Simulation summary

Within PBEsol, the (110) surface of ULi4O5 (I4/m) (4.7 Å thin film) is found to have an electron affinity of 3.14 eV.